Simulation summary

| Compound | Symmetry | Case | Functional | ⟨dNN⟩ [Å] | Shortest Cu–neighbor distance in the first coordination shell [Å] | d_max from Cu to its first coordination shell [Å] |
|---|---|---|---|---|---|---|
| hexagonal Cu6InSn | #187 | +1.5% (0001) biaxial strain, out-of-plane dimension fixed | r2SCAN | 2.624 | 2.581 | 2.999 |